| Compound | Space group | Case | Theory | Remark | Result |
|---|---|---|---|---|---|
| orthorhombic Mg4 Mn1 Se2 Te3 | Imm2 | - | PBEsol+DMFT | not the ground state | largest screened d-shell local moment in the paramagnetic phase 4.822 μ_B; maximum instantaneous local moment of a d shell 4.841 μ_B |
| Hf2VS3Te3 | P3m1 | on the lattice of Hf2NbS3Te3 | PBEsol+DMFT | - | largest screened d-shell local moment in the paramagnetic phase 1.704 μ_B; maximum instantaneous local moment of a d shell 2.344 μ_B; quasiparticle mass enhancement factor m*/m_b 2.877 |